Computed values

When ordered Sc$_{0.4}$In$_{0.2}$Al$_{0.4}$N (P$\bar{1}$, triclinic) is calculated with DFT-r2SCAN, the calculated bandgap is 2.20 eV.
When C2Cl4N3P (Cmcm) (-3% uniaxial strain along [001]) is calculated with rVV10, the V/N is 18.5 Å^3/atom.
We ran HSE06+D3 on C11H24Cl6Ga2Te2 (P-1) and found that its calculated direct band gap is 5.086 eV.
When Al1 Cu1 Mg2 S4 (I$\bar{4}$2m, tetragonal) is calculated with r²SCAN-L, the effective mass of electrons is 0.26 m_e.
When Mo1 Te4 V1 (P$\bar{3}$m1, trigonal) (-2% (0001) biaxial strain) is calculated with rev-vdW-DF2, the total magnetic moment per atom is 0.14 Bohr magnetons per atom.
When Au1 Sr2 Zn1 (P2$_{1}$/m, monoclinic) is calculated with DFT-PBEsol, the density of states N(E) averaged over approximately E$_{F}$ ± 0.2 eV is 0.650 states/eV per atom.
When C1 S2 (Pbcn, orthorhombic) (2 GPa) is calculated with r²SCAN+D3(BJ), the V/N is 22.0 Å^3/atom.
We ran PBE0 on CsRbCu2F6 (I422) (at 4 GPa) and found that its V/N is 14.5 Å^3/atom.